First-principles data

According to DFT (r2SCAN), substitutional chlorine on the aluminum site in Ni2Al3 (P-3m1, No. 164) (2d Wyckoff site of Al) (remark: not checked against measurements) has a relative formation energy of Cl (most stable site = 0) under extreme Ni-rich conditions, at which a native defect forms at no energy cost of 0.31 eV, a relative formation energy of Cl (most stable site = 0) under extreme Al-rich conditions, at which a native defect forms at no energy cost of 1.95 eV and a defect formation energy relative to the lowest-energy Cl site, with chemical potentials halfway between their extremes of 1.13 eV.